Relaxed structures from a DFT study of the reaction O-H* + MgCp2 → O-Mg(C5H5)* + CpH (first ligand exchange) on hydroxylated monoclinic HfO2(-111), with 2.3 terminal OH and 2.3 bridging OH per nm²

They can include metastable forms, forms that only their symmetry keeps from distorting, and reference structures, such as a clean host or a free molecule. Many lattices were held, and may come from another functional. Learned potentials proposed many of the starting structures, and made any amorphous part.

A slab (10 C, 22 H, 36 Hf, 1 Mg and 78 O atoms), relaxed in r2SCAN+rVV10 with the first 45 atoms held:
147
Lattice="11.8704 0 0 -4.9449 11.0328 0 0 0 27.5" pbc="T T F"
H 5.751 0.775 6.004
H 0.148 4.439 6
H 6.411 8.122 6.001
O 6.536 0.742 6.556
O 0.933 4.409 6.553
O 7.196 8.091 6.554
H 7.313 2.317 6.789
H 1.708 5.995 6.787
H -3.897 9.674 6.787
O 7.827 3.063 7.194
O 2.221 6.74 7.193
O -3.384 10.418 7.194
O 10.59 0.437 7.717
O 4.985 4.115 7.717
O -0.62 7.793 7.717
O 4.18 0.523 7.891
O -1.425 4.201 7.891
O 4.84 7.878 7.891
O 1.743 1.992 8.309
Hf 9.5 2.307 8.263
O 8.008 5.67 8.308
Hf 3.895 5.984 8.263
O 2.403 9.348 8.307
Hf -1.71 9.662 8.263
Hf 6.26 0.164 8.485
O 8.253 0.694 8.528
Hf 3.756 2.563 8.468
Hf 0.655 3.841 8.484
O 2.648 4.372 8.528
Hf -1.849 6.241 8.467
Hf 6.92 7.519 8.484
O -2.957 8.05 8.527
Hf 4.416 9.918 8.467
Hf 0.508 0.409 8.787
Hf 6.774 4.087 8.787
Hf 1.168 7.764 8.787
O 5.817 2.116 9.188
O 0.213 5.793 9.187
O 6.478 9.47 9.187
O -0.556 2.245 9.378
O 5.71 5.923 9.378
O 0.104 9.6 9.378
O 8.502 3.201 9.728
O 2.897 6.879 9.728
O -2.708 10.556 9.728
O 3.695 2.769 10.43
O -1.902 6.444 10.44
O 4.366 10.118 10.436
O 6.611 0.141 10.78
O 1 3.839 10.784
O 7.281 7.525 10.802
O 0.207 0.289 10.938
O 6.466 3.98 10.942
O 0.864 7.651 10.942
Hf 5.493 1.984 11.287
Hf -0.117 5.663 11.311
Hf 6.147 9.331 11.285
Hf -0.273 2.281 11.535
Hf 0.389 9.626 11.54
O 4.223 0.413 11.595
O -1.382 4.089 11.624
Hf 5.996 5.969 11.574
O 4.881 7.772 11.594
O 9.623 1.673 11.667
O 4.022 5.363 11.689
O -1.601 9.041 11.685
Hf -2.69 10.872 11.731
Hf 8.504 3.495 11.755
Hf 2.916 7.171 11.766
Hf 8.357 0.116 11.978
Hf 2.75 3.798 11.977
Hf -2.829 7.443 12.002
O 1.759 1.811 12.327
O 8.026 5.478 12.343
O 2.429 9.148 12.35
O 7.228 1.942 12.484
O 1.635 5.632 12.514
O -3.978 9.312 12.552
O 4.531 2.998 12.828
O -1.06 6.671 12.876
O 5.226 10.339 12.856
O -0.292 2.502 13.57
O 5.975 6.274 13.599
O 0.372 9.884 13.565
O 8.788 3.479 13.893
O -2.416 10.932 13.872
O 3.21 7.215 13.962
O 2.397 3.645 14.07
O -3.176 7.337 14.108
O 3.082 11.027 14.057
Hf 1.465 1.709 14.5
Hf 7.679 5.362 14.51
Hf 2.128 9.033 14.495
Hf -3.603 9.325 14.649
O 5.586 1.381 14.708
Hf 7.578 1.921 14.78
Hf 4.478 3.207 14.793
O -0.021 5.069 14.751
Hf 1.991 5.613 14.783
Hf 5.148 10.588 14.813
Hf -1.135 6.869 14.893
Hf -1.281 3.465 15.015
O 6.487 3.74 14.975
O 0.886 7.456 15.009
O 6.305 8.792 14.956
Hf -0.604 10.841 15.012
O 0.275 0.098 15.054
Hf 5.041 7.138 15.213
O 4.047 5.195 15.342
O 9.654 1.561 15.427
O -1.638 8.985 15.352
O 9.497 5.265 15.526
O 3.911 9.087 15.527
O 3.256 1.656 15.575
O 6.778 6.341 16.046
O 0.406 2.722 16.092
O 1.053 10.078 16.088
H 0.916 3.483 16.481
H 1.571 10.833 16.483
O 7.281 1.335 16.718
O 1.686 5.034 16.717
O -3.696 8.924 16.997
H 8.083 1.283 17.246
H -0.347 6.261 17.175
H 3.348 7.211 17.214
H 2.438 5.02 17.317
H -2.826 8.973 17.502
H 7.534 9.487 17.461
C -1.107 6.839 17.708
Mg 7.535 6.951 17.676
C 4.313 7.164 17.716
H -0.151 8.832 17.86
H 4.749 9.333 17.989
H 4.551 4.993 18.19
C -0.913 8.144 18.206
C 4.992 8.305 18.228
H 9.422 5.195 18.421
C 4.837 6.022 18.371
C -2.173 6.246 18.449
C 5.846 6.435 19.246
C 5.94 7.869 19.161
C -1.865 8.386 19.211
C -2.629 7.202 19.388
H 6.548 8.504 19.795
H -1.957 9.291 19.801
H 6.393 5.797 19.931
H 8.527 7.023 20.183

A slab (10 C, 22 H, 36 Hf, 1 Mg and 78 O atoms), relaxed in r2SCAN+rVV10 with the first 45 atoms held:
147
Lattice="11.8704 0 0 -4.9449 11.0328 0 0 0 27.5" pbc="T T F"
H 5.751 0.775 6.004
H 0.148 4.439 6
H 6.411 8.122 6.001
O 6.536 0.742 6.556
O 0.933 4.409 6.553
O 7.196 8.091 6.554
H 7.313 2.317 6.789
H 1.708 5.995 6.787
H -3.897 9.674 6.787
O 7.827 3.063 7.194
O 2.221 6.74 7.193
O -3.384 10.418 7.194
O 10.59 0.437 7.717
O 4.985 4.115 7.717
O -0.62 7.793 7.717
O 4.18 0.523 7.891
O -1.425 4.201 7.891
O 4.84 7.878 7.891
O 1.743 1.992 8.309
Hf 9.5 2.307 8.263
O 8.008 5.67 8.308
Hf 3.895 5.984 8.263
O 2.403 9.348 8.307
Hf -1.71 9.662 8.263
Hf 6.26 0.164 8.485
O 8.253 0.694 8.528
Hf 3.756 2.563 8.468
Hf 0.655 3.841 8.484
O 2.648 4.372 8.528
Hf -1.849 6.241 8.467
Hf 6.92 7.519 8.484
O -2.957 8.05 8.527
Hf 4.416 9.918 8.467
Hf 0.508 0.409 8.787
Hf 6.774 4.087 8.787
Hf 1.168 7.764 8.787
O 5.817 2.116 9.188
O 0.213 5.793 9.187
O 6.478 9.47 9.187
O -0.556 2.245 9.378
O 5.71 5.923 9.378
O 0.104 9.6 9.378
O 8.502 3.201 9.728
O 2.897 6.879 9.728
O -2.708 10.556 9.728
O 3.695 2.762 10.433
O -1.902 6.448 10.44
O 4.361 10.117 10.431
O 6.607 0.145 10.778
O 1.003 3.832 10.785
O 7.278 7.514 10.793
O 0.206 0.294 10.935
O 6.47 3.98 10.941
O 0.865 7.649 10.94
Hf 5.491 1.979 11.289
Hf -0.116 5.661 11.301
Hf 6.153 9.33 11.288
Hf -0.273 2.279 11.535
Hf 0.388 9.627 11.54
O 4.223 0.41 11.614
O -1.381 4.092 11.62
Hf 5.997 5.962 11.566
O 4.885 7.768 11.602
O 9.621 1.685 11.668
O 4.019 5.357 11.68
O -1.593 9.037 11.681
Hf -2.698 10.853 11.742
Hf 8.504 3.505 11.756
Hf 2.917 7.169 11.759
Hf 8.357 0.122 11.968
Hf 2.753 3.792 11.978
Hf -2.845 7.459 12.001
O 1.764 1.794 12.342
O 2.428 9.147 12.345
O 8.029 5.485 12.352
O 7.229 1.951 12.491
O 1.635 5.628 12.513
O -3.978 9.311 12.53
O 4.541 3.001 12.833
O 5.212 10.363 12.826
O -1.056 6.674 12.865
O -0.284 2.523 13.567
O 5.968 6.229 13.594
O 0.375 9.88 13.57
O 8.791 3.505 13.906
O 3.216 7.208 13.945
O -2.419 10.893 13.91
O 2.408 3.64 14.071
O -3.174 7.347 14.103
O 3.079 11.025 14.052
Hf 1.464 1.693 14.499
Hf 7.687 5.379 14.53
Hf 2.134 9.032 14.488
O 5.588 1.374 14.725
Hf -3.605 9.31 14.748
Hf 7.581 1.925 14.78
Hf 4.485 3.201 14.797
O -0.006 5.064 14.76
Hf 2.001 5.603 14.774
Hf -1.113 6.875 14.848
O 6.256 8.773 14.8
Hf 5.139 10.58 14.782
O 0.239 0.107 15.012
Hf -1.278 3.467 15.01
O 6.496 3.744 15
O 0.91 7.444 15.002
Hf -0.601 10.82 15.025
Hf 5.037 7.141 15.159
O 9.651 1.57 15.414
O 4.052 5.198 15.363
O -1.582 8.925 15.379
O 3.904 9.078 15.535
O 3.257 1.653 15.573
O -2.354 5.305 15.556
O 6.782 6.399 16.041
O 0.405 2.714 16.096
O 1.062 10.059 16.1
H 0.935 3.467 16.471
H 1.586 10.82 16.481
O 7.297 1.31 16.717
O 1.731 5.012 16.72
O -3.85 9.14 16.87
H 8.117 1.252 17.217
H 2.536 4.949 17.244
H 3.49 7.173 17.24
H 7.444 9.855 17.163
H -0.338 5.52 17.447
Mg 7.291 7.434 17.563
H 0.491 8.005 17.559
C 4.414 7.23 17.81
C -0.886 6.346 17.885
C -0.428 7.615 17.978
H 4.65 9.434 18.043
H -1.781 9.28 18.176
H 4.846 5.099 18.307
C 4.966 8.437 18.321
C 5.022 6.151 18.495
C -2.167 6.255 18.589
H 9.132 5.339 18.706
C -1.391 8.439 18.762
C -2.469 7.465 19.122
C 5.916 8.104 19.301
C 5.961 6.672 19.396
H -0.915 8.87 19.654
H -3.285 7.687 19.801
H 6.454 8.808 19.925
H 6.562 6.097 20.091

A slab (10 C, 22 H, 36 Hf, 1 Mg and 78 O atoms), relaxed in r2SCAN+rVV10 with the first 45 atoms held:
147
Lattice="11.8704 0 0 -4.9449 11.0328 0 0 0 27.5" pbc="T T F"
H 5.751 0.775 6.004
H 0.148 4.439 6
H 6.411 8.122 6.001
O 6.536 0.742 6.556
O 0.933 4.409 6.553
O 7.196 8.091 6.554
H 7.313 2.317 6.789
H 1.708 5.995 6.787
H -3.897 9.674 6.787
O 7.827 3.063 7.194
O 2.221 6.74 7.193
O -3.384 10.418 7.194
O 10.59 0.437 7.717
O 4.985 4.115 7.717
O -0.62 7.793 7.717
O 4.18 0.523 7.891
O -1.425 4.201 7.891
O 4.84 7.878 7.891
O 1.743 1.992 8.309
Hf 9.5 2.307 8.263
O 8.008 5.67 8.308
Hf 3.895 5.984 8.263
O 2.403 9.348 8.307
Hf -1.71 9.662 8.263
Hf 6.26 0.164 8.485
O 8.253 0.694 8.528
Hf 3.756 2.563 8.468
Hf 0.655 3.841 8.484
O 2.648 4.372 8.528
Hf -1.849 6.241 8.467
Hf 6.92 7.519 8.484
O -2.957 8.05 8.527
Hf 4.416 9.918 8.467
Hf 0.508 0.409 8.787
Hf 6.774 4.087 8.787
Hf 1.168 7.764 8.787
O 5.817 2.115 9.188
O 0.213 5.793 9.187
O 6.478 9.47 9.187
O -0.555 2.245 9.378
O 5.71 5.923 9.378
O 0.105 9.6 9.378
O 8.502 3.201 9.728
O 2.897 6.879 9.728
O -2.708 10.556 9.728
O 3.707 2.758 10.435
O -1.905 6.456 10.428
O 4.363 10.14 10.444
O 6.621 0.156 10.806
O 1.01 3.821 10.774
O 7.267 7.521 10.784
O 0.203 0.298 10.94
O 6.472 3.967 10.941
O 0.867 7.663 10.941
Hf 5.5 1.972 11.291
Hf -0.113 5.659 11.285
Hf 6.136 9.35 11.318
Hf -0.269 2.279 11.532
Hf 6 5.961 11.53
O 4.225 0.413 11.61
O -1.386 4.095 11.586
O 4.88 7.766 11.605
Hf 0.39 9.65 11.585
O 9.622 1.688 11.691
Hf 8.512 3.503 11.744
O 4.025 5.347 11.667
Hf 2.905 7.158 11.736
O -1.581 9.046 11.692
Hf -2.694 10.851 11.752
Hf 8.384 0.109 12.023
Hf 2.755 3.789 11.975
Hf -2.854 7.479 11.972
O 1.772 1.791 12.344
O 8.032 5.487 12.322
O 2.435 9.148 12.341
O 7.238 1.944 12.541
O 1.626 5.621 12.478
O -3.968 9.318 12.511
O -1.059 6.688 12.825
O 4.554 2.968 12.854
O 5.189 10.342 12.89
O -0.254 2.589 13.546
O 5.989 6.218 13.555
O 0.405 9.943 13.633
O 8.798 3.577 13.891
O 3.18 7.163 13.877
O -2.388 10.898 13.953
O 2.428 3.683 14.056
O -3.196 7.329 14.061
O 3.066 10.996 14.153
Hf 2.146 9.002 14.437
Hf 1.45 1.7 14.486
Hf 7.736 5.384 14.485
O -0.002 5.088 14.707
Hf 7.614 1.967 14.754
Hf 4.498 3.234 14.806
Hf 1.984 5.602 14.788
Hf -1.118 6.894 14.785
O 6.258 8.748 14.76
Hf -3.62 9.284 14.78
O 5.63 1.383 14.949
O 6.508 3.787 14.946
Hf 5.136 10.563 14.931
O 0.245 0.103 14.986
Hf -1.258 3.503 15.004
Hf 5.005 7.141 15.018
O 0.908 7.455 15.037
Hf -0.657 10.869 15.157
O 9.674 1.62 15.263
O -1.535 8.884 15.324
O 4.057 5.244 15.405
O 3.235 1.735 15.516
O 3.897 8.916 15.509
O -2.337 5.352 15.56
O 0.404 2.738 16.079
O 6.68 6.388 16.083
O 1.174 9.951 16.198
H 0.924 3.488 16.482
H 7.194 7.139 16.487
O 1.693 5.014 16.721
O 7.968 8.691 16.708
H 0.752 9.22 16.685
O 7.566 1.655 16.818
H 5.986 9.883 17.13
H 8.458 1.745 17.203
H -2.323 10.869 17.181
H 2.481 4.962 17.269
H -3.174 8.707 17.336
C 5.206 10.481 17.615
C -1.341 10.77 17.643
Mg 6.958 0.027 17.673
H 11.175 1.402 17.898
H 4.123 1.882 17.969
H -1.204 8.578 18.121
C 10.391 0.719 18.202
C 4.312 0.841 18.193
H 3.779 8.861 18.212
C -0.867 9.593 18.3
C 4.113 9.888 18.316
C 5.229 0.352 19.132
C 9.444 0.935 19.203
C 0.139 9.959 19.188
C 3.681 10.806 19.299
H 5.841 0.962 19.789
H 9.349 1.824 19.815
H 0.689 9.288 19.838
H 2.965 10.597 20.087

A slab (10 C, 22 H, 36 Hf, 1 Mg and 78 O atoms), relaxed in r2SCAN+rVV10 with the first 45 atoms held:
147
Lattice="11.8704 0 0 -4.9449 11.0328 0 0 0 27.5" pbc="T T F"
H 5.751 0.775 6.004
H 0.148 4.439 6
H 6.411 8.122 6.001
O 6.536 0.742 6.556
O 0.933 4.409 6.553
O 7.196 8.091 6.554
H 7.313 2.317 6.789
H 1.708 5.995 6.787
H -3.897 9.674 6.787
O 7.827 3.063 7.194
O 2.221 6.74 7.193
O -3.384 10.418 7.194
O 10.59 0.437 7.717
O 4.985 4.115 7.717
O -0.62 7.793 7.717
O 4.18 0.523 7.891
O -1.425 4.201 7.891
O 4.84 7.878 7.891
O 1.743 1.992 8.309
Hf 9.5 2.307 8.263
O 8.008 5.67 8.308
Hf 3.895 5.984 8.263
O 2.403 9.348 8.307
Hf -1.71 9.662 8.263
Hf 6.26 0.164 8.485
O 8.253 0.694 8.528
Hf 3.756 2.563 8.468
Hf 0.655 3.841 8.484
O 2.648 4.372 8.528
Hf -1.849 6.241 8.467
Hf 6.92 7.519 8.484
O -2.957 8.05 8.527
Hf 4.416 9.918 8.467
Hf 0.508 0.409 8.787
Hf 6.774 4.087 8.787
Hf 1.168 7.764 8.787
O 5.817 2.115 9.188
O 0.213 5.793 9.187
O 6.478 9.47 9.187
O -0.555 2.245 9.378
O 5.71 5.923 9.378
O 0.105 9.6 9.378
O 8.502 3.201 9.728
O 2.897 6.879 9.728
O -2.708 10.556 9.728
O 3.707 2.759 10.435
O -1.906 6.46 10.43
O 4.363 10.137 10.442
O 6.62 0.156 10.803
O 1.009 3.822 10.773
O 7.27 7.52 10.786
O 0.204 0.297 10.94
O 6.473 3.968 10.94
O 0.866 7.663 10.942
Hf 5.498 1.972 11.291
Hf -0.116 5.66 11.285
Hf 6.142 9.347 11.314
Hf -0.268 2.279 11.532
Hf 6.001 5.96 11.531
O 4.223 0.414 11.609
O -1.386 4.093 11.587
O 4.883 7.765 11.608
Hf 0.389 9.65 11.586
O 9.622 1.686 11.688
Hf 8.513 3.501 11.743
O 4.025 5.347 11.665
Hf 2.905 7.157 11.735
O -1.581 9.046 11.697
Hf -2.695 10.85 11.755
Hf 8.379 0.11 12.016
Hf 2.754 3.79 11.974
Hf -2.855 7.481 11.983
O 1.772 1.791 12.343
O 8.035 5.486 12.325
O 2.439 9.146 12.337
O 7.237 1.944 12.538
O 1.626 5.621 12.477
O -3.97 9.317 12.518
O -1.066 6.683 12.83
O 4.556 2.971 12.853
O 5.193 10.345 12.882
O -0.255 2.58 13.548
O 5.991 6.213 13.557
O 0.418 9.956 13.626
O 8.8 3.569 13.889
O 3.184 7.161 13.876
O -2.397 10.905 13.96
O 2.43 3.683 14.055
O -3.205 7.327 14.081
O 3.069 10.999 14.143
Hf 2.142 9.001 14.435
Hf 1.451 1.698 14.488
Hf 7.743 5.376 14.482
O 0.002 5.081 14.709
Hf 7.614 1.964 14.756
Hf 4.501 3.235 14.805
Hf 1.986 5.6 14.788
Hf -1.116 6.891 14.791
O 6.257 8.748 14.772
Hf -3.611 9.285 14.809
O 5.633 1.385 14.948
Hf 5.133 10.565 14.903
O 0.244 0.098 15.006
Hf -1.255 3.499 15.007
O 6.512 3.787 14.952
Hf 5.004 7.14 15.011
O 0.913 7.449 15.031
Hf -0.657 10.87 15.159
O 9.676 1.614 15.27
O -1.507 8.88 15.267
O 4.063 5.246 15.408
O 3.237 1.741 15.512
O 3.896 8.92 15.5
O -2.336 5.34 15.559
O 0.403 2.733 16.084
O 6.689 6.389 16.088
O 1.174 9.948 16.193
H 0.925 3.483 16.486
H 7.232 7.105 16.491
O 1.699 5.011 16.721
H 0.745 9.225 16.688
O 7.574 1.648 16.821
O -3.736 8.778 16.757
H 5.833 9.807 17.041
H 8.47 1.733 17.194
H -2.318 10.888 17.159
H 2.488 4.96 17.268
H 7.597 9.128 17.472
C 5.151 10.426 17.626
C -1.335 10.794 17.619
Mg 6.944 0.027 17.675
H 11.22 1.298 17.865
H 4.163 1.902 17.951
H -1.298 8.621 18.104
C 10.418 0.648 18.196
C 4.329 0.857 18.175
H 3.657 8.875 18.248
C -0.892 9.609 18.28
C 4.042 9.885 18.343
C 5.227 0.351 19.124
C 9.5 0.912 19.216
C 0.115 9.957 19.174
C 3.683 10.829 19.333
H 5.839 0.951 19.791
H 9.46 1.807 19.823
H 0.644 9.281 19.836
H 2.964 10.666 20.129

A slab (10 C, 22 H, 36 Hf, 1 Mg and 78 O atoms), relaxed in r2SCAN+rVV10 with the first 45 atoms held:
147
Lattice="11.8704 0 0 -4.9449 11.0328 0 0 0 27.5" pbc="T T F"
H 5.751 0.775 6.004
H 0.148 4.439 6
H 6.411 8.122 6.001
O 6.536 0.742 6.556
O 0.933 4.409 6.553
O 7.196 8.091 6.554
H 7.313 2.317 6.789
H 1.708 5.995 6.787
H -3.897 9.674 6.787
O 7.827 3.063 7.194
O 2.221 6.74 7.193
O -3.384 10.418 7.194
O 10.59 0.437 7.717
O 4.985 4.115 7.717
O -0.62 7.793 7.717
O 4.18 0.523 7.891
O -1.425 4.201 7.891
O 4.84 7.878 7.891
O 1.743 1.992 8.309
Hf 9.5 2.307 8.263
O 8.008 5.67 8.308
Hf 3.895 5.984 8.263
O 2.403 9.348 8.307
Hf -1.71 9.662 8.263
Hf 6.26 0.164 8.485
O 8.253 0.694 8.528
Hf 3.756 2.563 8.468
Hf 0.655 3.841 8.484
O 2.648 4.372 8.528
Hf -1.849 6.241 8.467
Hf 6.92 7.519 8.484
O -2.957 8.05 8.527
Hf 4.416 9.918 8.467
Hf 0.508 0.409 8.787
Hf 6.774 4.087 8.787
Hf 1.168 7.764 8.787
O 5.817 2.115 9.188
O 0.213 5.793 9.187
O 6.478 9.47 9.187
O -0.555 2.245 9.378
O 5.71 5.923 9.378
O 0.105 9.6 9.378
O 8.502 3.201 9.728
O 2.897 6.879 9.728
O -2.708 10.556 9.728
O 3.696 2.753 10.427
O -1.909 6.455 10.441
O 4.364 10.12 10.436
O 6.605 0.14 10.785
O 1.002 3.828 10.78
O 7.284 7.514 10.796
O 0.208 0.287 10.94
O 6.477 3.982 10.935
O 0.863 7.664 10.941
Hf 5.493 1.971 11.284
Hf -0.126 5.668 11.305
Hf 6.158 9.333 11.292
Hf -0.27 2.275 11.525
Hf 5.998 5.966 11.533
O 4.223 0.41 11.631
O -1.384 4.086 11.61
O 4.885 7.774 11.598
Hf 0.383 9.638 11.595
O 9.624 1.671 11.663
Hf 8.51 3.482 11.747
O 4.022 5.374 11.668
Hf 2.9 7.189 11.744
O -1.595 9.034 11.684
Hf -2.692 10.839 11.757
Hf 8.355 0.113 11.981
Hf 2.756 3.811 11.952
Hf -2.836 7.463 12.017
O 1.774 1.782 12.341
O 8.039 5.473 12.356
O 2.416 9.165 12.356
O 7.228 1.936 12.49
O 1.632 5.647 12.483
O -3.977 9.304 12.549
O 4.565 3.03 12.805
O -1.063 6.672 12.87
O 5.208 10.336 12.852
O -0.287 2.52 13.547
O 6.002 6.265 13.562
O 0.339 9.867 13.641
O 8.787 3.477 13.886
O 3.205 7.214 13.9
O 2.421 3.696 14.016
O -2.388 10.854 13.969
O -3.162 7.353 14.139
O 3.088 11.02 14.078
Hf 1.459 1.693 14.469
Hf 7.731 5.34 14.473
Hf 2.096 9.044 14.504
O -0.003 5.048 14.727
O 5.593 1.409 14.77
Hf 7.587 1.918 14.803
Hf 4.5 3.261 14.753
Hf 1.992 5.608 14.761
Hf -3.606 9.308 14.803
Hf 5.144 10.572 14.808
Hf -1.102 6.849 14.89
O 6.285 8.767 14.862
O 0.241 0.098 14.994
Hf -1.27 3.444 15.007
O 6.514 3.779 14.974
Hf 4.994 7.16 15.024
O 0.915 7.428 15.001
Hf -0.617 10.903 15.189
O 9.666 1.558 15.404
O 3.26 1.773 15.424
O 4.073 5.276 15.374
O 9.502 5.254 15.486
O -1.553 8.887 15.551
O 3.925 9.015 15.556
O 0.419 2.716 16.059
O 6.682 6.358 16.099
O 1.151 10.061 16.095
H 0.944 3.481 16.443
H 7.221 7.036 16.545
H 1.659 10.785 16.539
O 7.318 1.378 16.747
O 1.748 4.921 16.666
H -0.412 5.739 16.881
O -3.703 8.887 16.878
H 2.514 4.874 17.245
H 4.68 0.988 17.32
H 8.098 1.388 17.31
H 2.027 1.61 17.401
H 7.472 9.276 17.417
C -0.857 6.44 17.581
Mg -1.835 8.629 17.605
C 3.869 0.349 17.683
H 8.88 5.768 17.79
C 2.543 0.834 17.942
C -2.141 6.289 18.207
H 1.033 7.344 18.348
C -0.011 7.115 18.514
C -0.795 10.407 18.7
H 0.172 9.953 18.875
C 2.014 0.134 19.012
H 1.016 0.251 19.417
C -2.081 6.912 19.459
C -1.945 10.266 19.492
C -0.758 7.396 19.654
H -2.901 7.004 20.16
H -2.052 9.615 20.348
H -0.409 7.942 20.521

A slab (10 C, 22 H, 36 Hf, 1 Mg and 78 O atoms), relaxed in r2SCAN+rVV10 with the first 45 atoms held:
147
Lattice="11.8704 0 0 -4.9449 11.0328 0 0 0 27.5" pbc="T T F"
H 5.751 0.775 6.004
H 0.148 4.439 6
H 6.411 8.122 6.001
O 6.536 0.742 6.556
O 0.933 4.409 6.553
O 7.196 8.091 6.554
H 7.313 2.317 6.789
H 1.708 5.995 6.787
H -3.897 9.674 6.787
O 7.827 3.063 7.194
O 2.221 6.74 7.193
O -3.384 10.418 7.194
O 10.59 0.437 7.717
O 4.985 4.115 7.717
O -0.62 7.793 7.717
O 4.18 0.523 7.891
O -1.425 4.201 7.891
O 4.84 7.878 7.891
O 1.743 1.992 8.309
Hf 9.5 2.307 8.263
O 8.008 5.67 8.308
Hf 3.895 5.984 8.263
O 2.403 9.348 8.307
Hf -1.71 9.662 8.263
Hf 6.26 0.164 8.485
O 8.253 0.694 8.528
Hf 3.756 2.563 8.468
Hf 0.655 3.841 8.484
O 2.648 4.372 8.528
Hf -1.849 6.241 8.467
Hf 6.92 7.519 8.484
O -2.957 8.05 8.527
Hf 4.416 9.918 8.467
Hf 0.508 0.409 8.787
Hf 6.774 4.087 8.787
Hf 1.168 7.764 8.787
O 5.817 2.116 9.188
O 0.213 5.793 9.187
O 6.478 9.47 9.187
O -0.556 2.245 9.378
O 5.71 5.923 9.378
O 0.104 9.6 9.378
O 8.502 3.201 9.728
O 2.897 6.879 9.728
O -2.708 10.556 9.728
O 3.701 2.775 10.433
O -1.904 6.454 10.44
O 4.365 10.123 10.437
O 6.614 0.147 10.78
O 1.003 3.837 10.782
O 7.279 7.511 10.794
O 0.208 0.296 10.941
O 6.471 3.977 10.938
O 0.863 7.653 10.94
Hf 5.492 1.981 11.293
Hf -0.122 5.663 11.308
Hf 6.151 9.333 11.293
Hf -0.268 2.284 11.54
Hf 5.999 5.96 11.541
Hf 0.392 9.635 11.54
O 4.221 0.417 11.595
O -1.386 4.089 11.61
O 4.884 7.769 11.608
O 9.628 1.674 11.68
O 4.021 5.365 11.679
O -1.589 9.042 11.692
Hf -2.696 10.863 11.744
Hf 8.509 3.486 11.752
Hf 2.904 7.172 11.753
Hf 8.359 0.112 11.989
Hf 2.752 3.802 11.981
Hf -2.836 7.462 12.007
O 1.766 1.813 12.335
O 2.431 9.15 12.348
O 8.03 5.468 12.351
O 7.234 1.94 12.498
O 1.628 5.629 12.508
O -3.972 9.305 12.523
O 4.544 3.01 12.84
O -1.07 6.668 12.877
O 5.21 10.34 12.859
O -0.272 2.554 13.568
O 5.99 6.239 13.573
O 0.405 9.934 13.558
O 8.792 3.503 13.904
O 3.195 7.205 13.917
O -2.413 10.929 13.894
O 2.426 3.668 14.081
O -3.203 7.324 14.114
O 3.09 11.014 14.085
Hf 1.469 1.708 14.498
Hf 7.732 5.343 14.492
Hf 2.116 9.042 14.503
O 5.594 1.409 14.728
Hf -3.612 9.321 14.726
Hf 7.59 1.924 14.801
Hf 4.491 3.221 14.807
O -0.015 5.076 14.773
Hf 1.976 5.615 14.804
O 6.271 8.763 14.835
Hf 5.148 10.57 14.825
Hf -1.134 6.887 14.88
O 0.245 0.108 14.974
Hf -1.268 3.468 15.036
O 6.502 3.771 14.998
Hf 4.998 7.149 15.037
O 0.895 7.457 14.997
Hf -0.598 10.847 15.02
O -1.547 8.955 15.262
O 9.668 1.568 15.398
O 4.061 5.26 15.4
O -2.367 5.285 15.543
O 3.265 1.674 15.568
O 3.908 9.011 15.558
O 0.414 2.712 16.095
O 6.676 6.358 16.106
O 1.065 10.082 16.084
H 0.926 3.465 16.502
H 7.236 7.035 16.532
H 1.586 10.833 16.489
O 7.308 1.311 16.719
O 1.706 5.002 16.724
O -3.67 8.824 16.757
H -2.755 8.513 16.939
H 8.079 1.253 17.294
H 2.481 4.973 17.294
H -0.535 6.593 17.292
H 11.32 0.733 17.511
H 4.755 9.582 17.749
C -1.282 7.129 17.887
H 9.044 5.567 18.268
H -0.239 9.062 18.254
C 11.243 0.063 18.36
C -2.409 6.538 18.502
C -1.053 8.389 18.491
C 5.468 9.95 18.479
Mg 7.722 9.206 18.609
C -2.886 7.423 19.484
C -2.035 8.584 19.478
C 0.107 0.194 19.566
H 0.812 0.983 19.792
C 5.689 9.378 19.761
H 8.225 7.193 20.226
H 5.182 8.512 20.165
H -2.045 9.387 20.209
C 6.649 10.172 20.434
H 7.018 10.009 21.439
